1. Pt3Si [No. 12], (110) slab: RPBE Ead of H using RPBE -0.42 eV, RPBE-calculated adsorption energy E_ads for OH -0.08 eV, energy of adsorption of H minus that of OH using the Hammer–Hansen–Nørskov revised PBE (RPBE) functional -0.33 eV
2. delafossite CuFeO2 [No. 166], ion: Cu, by: vacancy, directions: 1: a search for hops corrected in HSE06 (with a learned potential, which alone relaxed some or all structures) Em(V_Cu) along the lowest-barrier path (HSE06) 0.84 eV
3. Ba2O6TeZn [No. 166]: DFT (r2SCAN) net spin moment 0.00 μB/atom
4. B6Nb2Tm [No. 191]: DFT (r2SCAN) (remark: 4f moments left out) net spin moment 0.00 μB/atom
5. PtTl [P63/mmc], neutral Pt vacancy: r²SCAN with the RPA's correction RPA-corrected E_f(V_Pt) 0.85 eV
6. Mg3MoO6 [No. 146], (11-20) slab: r²SCAN+rVV10 (remark: from the mean of two faces 0.3 eV apart; a learned potential puts a cut that couldn't be used 0.39 J/m² lower) E_vac − E_CBM (semilocal DFT) 4.92 eV, semilocal ionization energy 7.74 eV
7. As2BaCdO7 [No. 2]: r²SCAN+rVV10 compression modulus 69 GPa
8. Mg3N2 [No. 206]: r²SCAN, averaged at 300 K, over all directions avg. mh* 4.39 m₀
9. Hf2Nd2O7 [No. 227]: DFT (r2SCAN) V/N 13.8 Å³/atom
10. CoGaY [No. 62]: DFT (PBEsol) compression modulus 107 GPa
11. GdNi3 [No. 166]: DFT (r2SCAN) modulus of rigidity 59 GPa, Young's modulus 154 GPa
12. Sc6GaS4 [Cmcm], (130) surface, another cut: r²SCAN+rVV10 E_surf 1.28 J/m^2